Simulation summary

According to transition-state theory on r²SCAN+rVV10, the reaction [C4H9S]* + ZrCl4 → Cl* + [C4H9S]ZrCl3* at a full inhibitor layer of butanethiol (bound by BuSH → C4H9S* + ½ H2; 6.1 per nm²), less one molecule per cell, on bare tungsten(110) (1.48 nm² cell, gas at 10 Pa) (remark: not checked against measurements; from a constrained structure, not a true saddle; the reference layer relaxed to a lower form; the top may be a constrained point on the way into the layer; with estimated vibrations) has an Arrhenius activation energy at 250 °C, relative to the adsorbed state of 0.94 eV, a log10 of the attempt frequency for reaction from the adsorbed state in s⁻¹ at 250 °C of 12.1, a decadic logarithm of the rate coefficient in s⁻¹ for reaction out of the adsorbed state at 250 °C of 3.1, a log10 of the backward rate constant (s⁻¹) at 250 °C of -5.6 and a decadic logarithm of the reaction probability per incident molecule at 250 °C of -9.4.